DFT results

HSE06 on r2SCAN geometries gives the recoil ejection of SiI from the surface of H-terminated Si(100)-(2×1) (initially one H per dimer atom) with 1.7 H atoms per nm² replaced by I (kick along the outward normal to the group SiI as a whole, which has 3 Si-Si bonds to the surface and whose Si lies 2.28 Å below the highest atom, 1.18 nm² cell at 0 K) (remark: the same calculation in r2SCAN missed its lab check on differences between elements' cohesive energies) a frozen-atom removal energy (to take neutral SiI far away with every atom frozen) of 6.50 eV.
RPBE//rev-vdW-DF2 gives HCOOH* → CHOH* + O* on Mo(110) precovered with 2.9 (CH3)3CN/nm² (1.75 nm² cell) a reverse activation barrier from the separately adsorbed products of 1.79 eV.
rev-vdW-DF2 gives the band of the torsion of OH bonded to Si (one mode per cell) at the reacting site after the step O-H* + Hf(OiPr)4 → O-Hf(OiPr)3* + iPrOH on hydroxylated α-cristobalite SiO2(101) (single silanols, 4.9 OH/nm²) (1.6 nm² cell) (remark: not checked against measurements; the product may have lower forms) an infrared intensity (per cell, field normal to the surface) of 1.8 km/mol.
rev-vdW-DF2 predicts that Zr(C2H5)Cp2Cl adsorbed on Al-terminated D023-ZrAl3(110) (remark: this method missed its lab check) has a formation energy (against Zr(s), CH4(g), HCl(g) and H2(g)) of 8.50 eV.